Calculations on neutral V_Pd in SrPd₃CuB (space group P6/mmm) (36-atom cell, chemical potentials of the pure elements) with BEEF-vdW (remark: doubtful: it includes the strain energy of another functional's geometry) yield a formation enthalpy of 1.99 eV. With LDA, we obtain for a (001) film of Hf2Sn (about 14 Å thick, with Nb for the outermost Hf) a density of electronic states g(E) within roughly 0.2 eV on either side of the Fermi level of 1.340 states/eV per atom.